When AlSc5Mg4(110) (space group #123) (7.4 Å film) is calculated with DFT-PBEsol, the work function is 3.86 eV.
When a neutral vacancy on the In sublattice (site 1 of 2) in Al3Ga2In2N7 (space group #160) (42-atom cell, from the pure elements) is calculated with DFT (r2SCAN), the formation energy is 5.59 eV.
When a neutral Ta self-interstitial in Pt2TaSSe5 (space group #156) (36-atom cell, from the pure elements) is calculated with r2SCAN+D3(BJ), the formation energy is 0.47 eV.
When Pd2Te3 (space group #167) is calculated with hybrid DFT (HSE06), the density of states within about 0.4 eV of the Fermi level is 0.436 states/eV per atom.
We ran DFT (r2SCAN) on CuFrO (space group #63) and found that its formation energy is -1.03 eV/atom.
When Ba2CN2BrI (space group #8) is calculated with DFT-PBEsol, the lattice constant a is 10.39 Å, the lattice constant b is 4.651 Å and the lattice constant c is 8.065 Å.
We ran HSE12s on the (100) surface of Sc3SeS2 (space group Immm) (3.7 Å film) and found that its work function is 2.97 eV.
When a neutral vacancy on the Ba sublattice (3-fold site) in In4Ba9N (space group #2) (28-atom cell) is calculated with DFT-PBEsol, the density of states within about 0.4 eV of the Fermi level is 1.020 states/eV per atom.